Compound  System  Functional  Remark  Result
bare Ge(001)-2×1 surface  reaction Si3H8(g) → SiH(SiH3)2* + H* (dissociative adsorption; SiH(SiH3)2 goes to the Sn atom and H to the Ge atom) at the two atoms of one dimer (bare Ge and bare Sn), 2.56 nm² cell  r2SCAN+rVV10  the saddle covers only part of the step  zero-point energy correction to the activation energy from the adsorbed state -0.03 eV; difference in zero-point energy between the transition state and the separated reactants -0.03 eV
otherwise H-terminated Si(001)-(2×1)  reaction AsHC(CH3)3* → AsH2* + CH2C(CH3)2(g) (β-hydride elimination; the group's β H atom goes to the As atom that bore the alkyl) at the two atoms of one dimer (Si-AsHC(CH3)3 and Si-H), 2.36 nm² cell  r2SCAN+rVV10  a structure isn't fully relaxed; the saddle may be that of another motion  ZPE contribution to the activation energy -0.23 eV
hydroxylated (101) surface of α-cristobalite SiO2, 4.9 OH nm⁻², all single silanols  reaction O-Fe(C5H5)* + O3 → O-Fe(C5H5O3)* (oxidant's insertion; following O-H* + FeCp2 → O-Fe(C5H5)* + CpH; the grafted Fe is bonded to one O and one OH of the surface), 1.63 nm² cell  r2SCAN+rVV10  -  zero-point correction to the reaction barrier measured from an intermediate state 0.01 eV; difference in zero-point energy between the transition state and the separated reactants 0.07 eV; ΔE_ZPE of adsorption, prior to reaction 0.06 eV; zero-point energy correction to the reaction energy from the separated reactants to the product 0.13 eV
hexagonal wurtzite ZnO(0001) surface hydroxylated with 5.6 bridge-bonded OH per nm²  reaction O-SnMe(NMe2)2* + H2O → O-SnMe(NMe2)(OH)* + HNMe2 (co-reactant's ligand exchange; following O-H* + SnMe(NMe2)3 → O-SnMe(NMe2)2* + HNMe2; the grafted Sn is bonded to one O and one OH of the surface), 1.08 nm² cell  r2SCAN+rVV10  the polar slab has an unscreened field; the reference surface relaxed to a lower form; the surface rearranged as it relaxed  zero-point correction to the reaction barrier measured from an intermediate state -0.07 eV; difference in zero-point energy between the transition state and the separated reactants 0.12 eV; ΔE_ZPE of adsorption, prior to reaction 0.13 eV; difference in zero-point energy between the separated products and the separated reactants (products minus reactants) 0.16 eV
(10-14) surface of MgCl2  ligand transfer Cl* + CH3COOH → CH3COO* + HCl, which hands CH3COO to a top Mg atom (originally bonded to 5 Cl), 1.56 nm² cell  r2SCAN+rVV10  -  zero-point correction to the activation barrier from the adsorbed state -0.12 eV; ΔZPE‡ (separated reactants → TS) -0.07 eV; zero-point vibrational energy correction to the adsorption energy before reaction 0.05 eV; reaction ZPE change, ΔZPE_rxn (separated products minus separated reactants) -0.12 eV
hydroxylated monoclinic-phase ZrO2(-111) slab with 2.3 on-top OH, 2.3 bridging OH and 2.3 H2O per nm²  reaction O-H* + ZrCp(NMe2)3 → O-Zr(C5H5)(NMe2)2* + HNMe2 (first ligand exchange), 1.33 nm² cell  r2SCAN+rVV10  -  zero-point energy correction to the activation energy from the adsorbed state -0.02 eV; difference in zero-point energy between the transition state and the separated reactants -0.01 eV; ΔE_ZPE of adsorption, prior to reaction 0.01 eV; difference in zero-point energy between the separated products and the separated reactants (products minus reactants) 0.01 eV
pristine Ir(111) surface  reaction OMe* → H2C=O* + H* (ligand's decomposition on a metal; following MeOH → OMe* + H), 1.02 nm² cell  r2SCAN+rVV10  -  ZPE contribution to the activation energy -0.16 eV; zero-point correction to ΔE_rxn -0.14 eV
α-AlF3(01-12), five-coordinated site  ligand transfer F* + SiCl3(CH3) → Cl* + SiFCl2(CH3), which hands Cl to a top Al atom (originally bonded to 5 F), 1.92 nm² cell  r2SCAN+rVV10  -  zero-point correction to the activation barrier from the adsorbed state 0.00 eV; ΔZPE‡ (separated reactants → TS) 0.02 eV; zero-point vibrational energy correction to the adsorption energy before reaction 0.02 eV
β-Si3N4(0001) with 6.0 OH and 6.0 NH per nm²  etch step (*N)2SiF2 + HF(g) + H2O(g) → (*N)SiF3 + *NH + H2O(g) (HF breaking the Si-N back bond, with H2O as the proton's relay; once the site has reacted with 1 HF; the site also has a dative bond to *NH2), 1.50 nm² cell  r2SCAN+rVV10  the saddle may be that of another motion; the surface is metastable, as it has a lower form  ZPE correction to the activation energy from the adsorbed state -0.01 eV; zero-point correction to the barrier measured from the separated reactants 0.18 eV
fluorinated bixbyite Y2O3(111), with 9.3 F per nm²  etch step *YF3 + *O + HF(g) + H2O(g) → *YF3-F + *O-H + H2O(g) (HF splitting its H-F bond over YF3 and O, with H2O as the proton's relay), 1.94 nm² cell  r2SCAN+rVV10  the surface has many forms, and lower ones may exist  ZPE correction to the activation energy from the adsorbed state -0.11 eV; zero-point correction to the barrier measured from the separated reactants 0.08 eV; vibrational zero-point term in the energy of co-adsorption of both unreacted molecules 0.19 eV; zero-point correction ΔE_ZPE to the energy of reaction from isolated reactants to isolated products 0.10 eV
clean Ge(111)-2×2 with adatoms  reaction H2O(g) → OH* + H* (dissociative adsorption; OH goes to the Ge adatom and H to the Ge rest atom) at an adatom and the nearest rest atom (bare Ge and bare Ge), 1.66 nm² cell  r2SCAN+rVV10  -  zero-point energy correction to the activation energy from the adsorbed state -0.13 eV; difference in zero-point energy between the transition state and the separated reactants -0.07 eV; ΔE_ZPE of adsorption, prior to reaction 0.05 eV; zero-point energy correction to the reaction energy from the separated reactants to the product -0.02 eV
pristine InP(110) surface  etch step CH2F2(g) → CH2F (on 1 P) + F (on 1 In) (CH2F2 breaking its C-F bond), 1.47 nm² cell  r2SCAN+rVV10  -  zero-point correction to the activation barrier from the adsorbed state -0.05 eV; ΔZPE‡ (separated reactants → TS) -0.03 eV; zero-point vibrational energy correction to the adsorption energy before reaction 0.02 eV; zero-point energy correction to the reaction energy, from separated reactants to product -0.02 eV
Cl-terminated rutile TiO2(110) with terminal and bridging chlorine coverages of 2.6 and 2.6 nm⁻², respectively  etch step *TiCl + HF(g) → *TiCl-F + H (on 1 O) (HF splitting its H-F bond), 1.15 nm² cell  r2SCAN+rVV10  includes the strain of a crowded layer; sensitive to the slab's thickness; the saddle covers only a later part of the step; the saddle may be that of another motion  zero-point correction to the activation barrier from the adsorbed state 0.01 eV; ΔZPE‡ (separated reactants → TS) 0.07 eV
hydroxylated m-HfO2(-111) (2.3 terminal OH nm⁻², 2.3 bridging OH nm⁻²)  reaction O-H* + O-SiH(NMe2)2* → (O)2SiH(NMe2)* + HNMe2 (later ligand exchange; following O-H* + SiH(NMe2)3 → O-SiH(NMe2)2* + HNMe2; the grafted Si is bonded to one O of the surface), 1.31 nm² cell  r2SCAN+rVV10  other bonds change too  ΔZPE of the activation barrier -0.12 eV; change in zero-point energy on reaction to the separated products -0.07 eV
pristine Pt(111) surface  reaction NH2* → NH* + H* (ligand's decomposition on a metal; following NH3 → NH2* + H), 1.07 nm² cell  r2SCAN+rVV10  its electronic state is in doubt  ZPE contribution to the activation energy -0.19 eV; zero-point correction to ΔE_rxn -0.13 eV